First-principles data

Formula; Symmetry; System; Method; Work function φ [eV]
Ni7Ir; Fm-3m; (111) surface, ending in 4 Ni over Ni3Ir; r2SCAN; 4.9